DFT results

Formula; System; Functional; Remark; Result
an extra Li atom in amorphous Ru37Ta37N26; relaxed from the largest voids, mean over sites; PBEsol on r2SCAN geometries; "the same calculation in r2SCAN missed its lab check; a learned potential made the glass; single hops understate the barrier to diffusion"; "smallest single-jump activation barrier 0.87 eV; dissolution energy at the saddle point of the lowest-barrier hop, relative to bulk Li 0.55 eV"
Ta atom dissolved interstitially in amorphous Ru72B28; seeded in the largest open-volume sites and relaxed, site-averaged; DFT (r2SCAN); "this method missed its lab check; a learned potential made the glass; other atoms move most in some hops; some hops end in hardly any well; single hops understate the barrier to diffusion"; smallest single-jump activation barrier 2.20 eV